Computed values

tetragonal BaBe2P2 (barium beryllium phosphide) (I4/mmm) was studied in AFQMC on cohesion (with the RPA's size correction), where its AFQMC atomization energy per atom equals 4.08 eV per atom and its correlation fraction of the cohesive energy (E_coh^corr/E_coh) equals 38 %.
Within AFQMC on cohesion (with the RPA's size correction), Li2HgSnSe4 (I-42m) is found to have an AFQMC atomization energy per atom of 3.014 eV per atom and a correlation fraction of the cohesive energy (E_coh^corr/E_coh) of 41 %.